[DFT-PBEsol] perovskite-structured CaHfO3, (110) film at 0% biaxial strain, space group P-1 (remark: not checked against measurements): lowest optical phonon frequency at q = 0 (20-atom cell, no non-analytic correction) = 80 cm⁻¹, highest zone-centre optical phonon frequency in the 20-atom cell without LO-TO splitting = 793 cm⁻¹
[DFT-PBEsol] (La, Al) co-doped Ruddlesden-Popper Sr3Ti2O7 (2 La on Sr sites and 2 Al on Ti sites per 2 formula units), lowest arrangement found, stress-free, space group P21/m (remark: not checked against measurements; its symmetry isn't settled; a negative frequency is imaginary): lowest optical phonon frequency at q = 0 (24-atom cell, no non-analytic correction) = -13 cm⁻¹, highest zone-centre optical phonon frequency in the 24-atom cell without LO-TO splitting = 793 cm⁻¹
[DFT-PBEsol] perovskite-structured KTaO3, (001) film at -1% biaxial strain, space group P4mm (remark: not checked against measurements): lowest optical phonon frequency at q = 0 (20-atom cell, no non-analytic correction) = 70 cm⁻¹, highest zone-centre optical phonon frequency in the 20-atom cell without LO-TO splitting = 947 cm⁻¹
[DFT-PBEsol] In-doped anatase TiO2 with 2 In substituting for Ti and 1 oxygen vacancy per 24 formula units, lowest arrangement found, stress-free, space group Pmm2 (remark: not checked against measurements): lowest optical phonon frequency at q = 0 (71-atom cell, no non-analytic correction) = 53 cm⁻¹, highest zone-centre optical phonon frequency in the 71-atom cell without LO-TO splitting = 922 cm⁻¹